DFT results

With DFT (PBEsol), we obtain for bixbyite indium(III) oxide ((001) in-plane biaxial strain of -1.2%) an elastic strain energy of 2.877 meV/atom and an average in-plane stress (σxx + σyy)/2 (tensile > 0) of -2.956 GPa.
With DFT (r2SCAN), we obtain for CaCd2Cs2Se4 in C2/m ((010) in-plane biaxial strain of -2%) an elastic strain energy of 3.911 meV/atom and an average in-plane stress (σxx + σyy)/2 (tensile > 0) of -0.986 GPa.
With DFT (r2SCAN), we obtain for rock-salt CdS in Fm-3m (-1% biaxial strain in the (001) plane) an elastic strain energy of 2.319 meV/atom and an average in-plane stress (σxx + σyy)/2 (tensile > 0) of -1.609 GPa.
Calculations on gallium(II) sulfide in Pnnm (under uniaxial strain of +1% in the [100] direction) with SevenNet-l3i5 (machine-learned potential) yield an elastic strain energy of 0.127 meV/atom and a stress along the uniaxial loading direction (positive for tension) of 0.142 GPa.